perfect face-centred cubic Cu, pulled normal to (321) at 0 K with the lateral lattice held and no shear, in its smallest cell, which allows no slip by RPBE (remark: not checked against measurements) -> ideal tensile strength (ITS, max. normal stress) 17.0 GPa
tetragonal-phase Hf₀.₅Zr₀.₅O₂ with space group P42/nmc, in-plane cell vectors of the polar phase's (101) plane scaled by +1% biaxial strain, own orientation of lowest energy, one special quasi-random Hf₁₆Zr₁₆O₆₄ cell by PBEsol (remark: the same calculation in r2SCAN+rVV10 missed its lab check) -> relative energy (polar Pca2_1 film = 0) 47.2 meV per formula unit